First-principles data

Compound	System	Theory	Remark	ΔΔG‡_solv (continuum model, 25 °C) [kJ mol⁻¹]	Vibrational zero-point term in the activation Gibbs energy at T = 25 °C [kJ mol⁻¹]	Thermal enthalpy term ΔH‡_therm of the Gibbs energy of activation at 25 °C [kJ mol⁻¹]	−TΔ‡S (25 °C) [kJ mol⁻¹]
reaction in which aqueous H$_{2}$O$_{2}$ retains its O–O bond while splitting the Ta–N bond of a TaO(OH)$_{2}$-NHTaO(OH)$_{2}$ cluster mimicking an oxidized tantalum nitride surface	3 additional explicit waters, etchant concentration 1 mol/L, via initial coordination of the entering group to the metal	ωB97M-V/SMD//B3LYP-D4	this method missed its lab check; the metal has fewer neighbors than in many solids, so may react far more easily than its film; the metal may hold too few waters; ωB97M-V's barriers on metals are below measured ones; forms with a further bridge, which can be much lower, were left out	33.9	-3.8	-2.2	3.9